Calculations on the reaction Ru(C2H5)Cp(CO)2* → Ru(C2H4)Cp(CO)2* + H* on Ru(10-11) with r2SCAN+rVV10//rev-vdW-DF2 (remark: the same calculation in rev-vdW-DF2 missed its lab check; the barrier may be far too high, as the path may not begin at the reactant's lowest pose) yield an activation energy (Ea) relative to the adsorbed reactant state of 0.75 eV.
Calculations on the reaction MoCp2Cl2* → MoCp2Cl* + Cl* on Mo(110) precovered with 1.7 (Cp) per nm² (1.75 nm² cell) with r2SCAN+rVV10//rev-vdW-DF2 (remark: the same calculation in rev-vdW-DF2 missed its lab check on clean surfaces' barriers; an adsorbed state may be short-lived; the path may rise further; only an estimate, as no saddle converged; further bonds break past the saddle) yield an activation energy (Ea) relative to the adsorbed reactant state of 0.62 eV.
Calculations on CpH(ads) → Cp(ads) + H(ads) on Ir(100) with r2SCAN+rVV10//rev-vdW-DF2 (remark: the same calculation in rev-vdW-DF2 missed its lab check) yield an activation energy (Ea) relative to the adsorbed reactant state of 0.27 eV and a transition-state energy relative to the gas-phase reactant of -3.17 eV.
Calculations on the reaction Ti(N(CH3)2)2* → Ti(CH3NCH2)(N(CH3)2)* + H* on Si/Ti-terminated Ti5Si3(0001) with rev-vdW-DF2 (remark: this method missed its lab check; the program warned about an electronic state) yield an activation energy (Ea) relative to the adsorbed reactant state of 0.02 eV.
Calculations on the reaction Si3H8* → SiH3SiH2* + SiH3* on Ni/Si-terminated NiSi(111) precovered with 1.9 dmap per nm² (1.54 nm² cell, dmap: 1-dimethylamino-2-propoxide) with optB88-vdW//rev-vdW-DF2 (remark: the same calculation in rev-vdW-DF2 missed its lab check on clean surfaces' barriers; an adsorbed state may be short-lived; it may split as it lands; the layer has a lower arrangement that the search missed; getting through the layer probably has a higher barrier; only an estimate, as no saddle converged) yield an activation energy (Ea) relative to the adsorbed reactant state of 0.90 eV.
Calculations on the bond scission of adsorbed CH3C(O)O that gives CH3CO* and O* on platinum (111) with rev-vdW-DF2 (remark: this method missed its lab check) yield an activation energy (Ea) relative to the adsorbed reactant state of 1.46 eV.
Calculations on the reaction TiCl4* → TiCl3* + Cl* on Al-terminated γ-TiAl(110) precovered with 3.7 CH3CH(CH2)CH3 per nm² (1.37 nm² cell) with rev-vdW-DF2 (remark: this method missed its lab check on clean surfaces' barriers; the layer rearranges into a higher form than its reference, and a lower one may exist; the barrier may be too high, as the path starts above the reactants' lowest state; the surface itself rearranges; may include a further rebuilding of the surface) yield an activation energy (Ea) relative to the adsorbed reactant state of 0.38 eV.
Calculations on the reaction H2* → 2 H* on Co/Si-terminated CoSi(100) precovered with 13.7 Si per nm² (1.17 nm² cell) with rev-vdW-DF2 (remark: this method missed its lab check on clean surfaces' barriers) yield an activation energy (Ea) relative to the adsorbed reactant state of 0.63 eV, a reverse activation barrier from the separately adsorbed products of 1.55 eV and a transition-state energy relative to the gas-phase reactant of 0.57 eV.
With rev-vdW-DF2, we obtain for the reaction Al(CH3CH(CH2)CH3)2(acac)* → Al(CH3CH(CH2)CH3)2* + acac* on Al/Cu-terminated θ-CuAl2(101) (acac: acetylacetonate) (remark: this method missed its lab check) an activation energy (Ea) relative to the adsorbed reactant state of 0.09 eV and a transition-state energy relative to the gas-phase reactant of -1.12 eV.
With rev-vdW-DF2, we obtain for the elementary step CH2N* + * → CH2* + N* on Ni2Al3(10-11) with Al termination (remark: this method missed its lab check; a structure isn't fully relaxed) an activation energy (Ea) relative to the adsorbed reactant state of 1.09 eV.
Calculations on the reaction NiCp(NO)* → Ni(Cp)* + NO* on Ni-terminated δ-Ni2Si(100) (axes b < a < c) precovered with 7.6 H per nm² (1.05 nm² cell) with RPBE//rev-vdW-DF2 (remark: the layer rearranges into a higher form than its reference, and a lower one may exist) yield an activation energy (Ea) relative to the adsorbed reactant state of 0.55 eV, a transition-state energy relative to the gas-phase reactant of -0.27 eV and a ΔΔE_TS (covered − clean, each vs. gas phase) of 0.63 eV.
With RPBE//rev-vdW-DF2, we obtain for the reaction Co(EtCp)2* → Co(EtCp)* + (EtCp)* on Si-terminated CoSi2(111) precovered with 6.1 Co per nm² (1.49 nm² cell) (remark: the path may rise further; only an estimate, as no saddle converged) an activation energy (Ea) relative to the adsorbed reactant state of 1.52 eV and a transition-state energy relative to the gas-phase reactant of 1.37 eV.
With r2SCAN+rVV10//rev-vdW-DF2, we obtain for the dissociation step *RhCl(CO)2 → *RhCl(CO) + *CO on Si/Rh(211) with 3.7 Si atoms per nm² already on the surface (1.07 nm² cell) (remark: the same calculation in rev-vdW-DF2 missed its lab check on clean surfaces' barriers; a bond is so stretched that an adsorbate may be little more than its pieces; a ligand is bound by another atom than usual; an adsorbed state may be short-lived; it may split as it lands; the slab's lower magnetic state isn't used) an activation energy (Ea) relative to the adsorbed reactant state of 0.06 eV.
With optB88-vdW//rev-vdW-DF2, we obtain for I abstraction from adsorbed Al(CH3CH(CH2)CH3)3I, yielding Al(CH3CH(CH2)CH3)3* + I*, on the Al/Cu-terminated (001) face of η2-CuAl (axes b < c < a) (remark: the same calculation in rev-vdW-DF2 missed its lab check) an activation energy (Ea) relative to the adsorbed reactant state of 0.18 eV.
Calculations on the reaction AlCpI2* → AlI2* + (Cp)* on Al-terminated NiAl(100) with r2SCAN+rVV10//rev-vdW-DF2 (remark: the same calculation in rev-vdW-DF2 missed its lab check; an adsorbate's ring lies on the surface, and has nearly left its metal; the top lies below the separated reactants or products) yield an activation energy (Ea) relative to the adsorbed reactant state of -0.02 eV.
Calculations on the reaction WO(C6H6)* → WO* + C6H6* on W(110) with optB88-vdW//rev-vdW-DF2 (remark: the same calculation in rev-vdW-DF2 missed its lab check; an adsorbate's ring lies on the surface, and has nearly left its metal) yield an activation energy (Ea) relative to the adsorbed reactant state of 0.79 eV.
With r2SCAN+rVV10//rev-vdW-DF2, we obtain for the reaction Ni(EtCp)2* → Ni(EtCp)* + (EtCp)* on Ni(111) (remark: the same calculation in rev-vdW-DF2 missed its lab check; only an estimate, as no saddle converged) an activation energy (Ea) relative to the adsorbed reactant state of 0.47 eV and a transition-state energy relative to the gas-phase reactant of -1.46 eV.
With r2SCAN+rVV10//rev-vdW-DF2, we obtain for the reaction cyclo[CH(SiI)CHCHCHCH]* → (Cp)* + SiI* on Si-terminated HfSi(210) (axes b < c < a) (remark: the same calculation in rev-vdW-DF2 missed its lab check; the saddle has no imaginary mode on a rigid slab) an activation energy (Ea) relative to the adsorbed reactant state of 0.57 eV.
With optB88-vdW//rev-vdW-DF2, we obtain for ScI3* → ScI2* + I* on Al/Sc-terminated Al3Sc(111) with 8.6 preadsorbed CH3 per nm² (1.16 nm² cell) (remark: the same calculation in rev-vdW-DF2 missed its lab check on clean surfaces' barriers) an activation energy (Ea) relative to the adsorbed reactant state of 1.78 eV and a transition-state energy relative to the gas-phase reactant of 0.07 eV.
With r2SCAN+rVV10//rev-vdW-DF2, we obtain for the reaction Ru(acac)2(CO)2* → Ru(CH3C(O)CC(CH3)O)(acac)(CO)2* + H* on Al-terminated RuAl(100) precovered with 14.9 Al per nm² (1.61 nm² cell, acac: acetylacetonate) (remark: the same calculation in rev-vdW-DF2 missed its lab check on clean surfaces' barriers; the program warned about an electronic state; an adsorbed state may be short-lived; the layer is metastable) an activation energy (Ea) relative to the adsorbed reactant state of 1.49 eV.
Calculations on Si3H8* → SiH3SiH2SiH2* + H* on the Si-terminated TaSi2(10-12) surface with 3.9 N(CH3)2/nm² preadsorbed (1.53 nm² cell) with r2SCAN+rVV10//rev-vdW-DF2 (remark: the same calculation in rev-vdW-DF2 missed its lab check on clean surfaces' barriers; an adsorbed state may be short-lived; it may split as it lands; the surface itself rearranges; the layer rearranges into a higher form than its reference, and a lower one may exist) yield an activation energy (Ea) relative to the adsorbed reactant state of 0.27 eV.
Calculations on the SiHCl3* → SiCl3* + H* reaction on PF3-precovered (3.1 PF3/nm²) RuSi(110) of CsCl type with Ru/Si termination (0.97 nm² cell) with optB88-vdW//rev-vdW-DF2 (remark: the same calculation in rev-vdW-DF2 missed its lab check on clean surfaces' barriers) yield an activation energy (Ea) relative to the adsorbed reactant state of 0.42 eV and a transition-state energy relative to the gas-phase reactant of -0.20 eV.
Calculations on I elimination from adsorbed SiIOCH3 to adsorbed SiOCH3 on Si-terminated ZrSi2(021) (lattice axes c < a < b) with optB88-vdW//rev-vdW-DF2 (remark: the same calculation in rev-vdW-DF2 missed its lab check) yield an activation energy (Ea) relative to the adsorbed reactant state of 0.22 eV.
Calculations on the elementary step SiH2Cl2* → SiH2Cl* + Cl* on the Si termination of Mo3Si(110) at 14.8 nm⁻² F precoverage (1.35 nm² cell) with r2SCAN+rVV10//rev-vdW-DF2 (remark: the same calculation in rev-vdW-DF2 missed its lab check on clean surfaces' barriers; the surface itself rearranges; the layer rearranges into a lower form than its reference; it may split as it lands; the layer has a lower arrangement that the search missed; counts from the reactant's rearranged layer; the top may be too high, as its layer is in a higher form than the reactant's; may include a further rebuilding of the surface) yield an activation energy (Ea) relative to the adsorbed reactant state of 2.23 eV.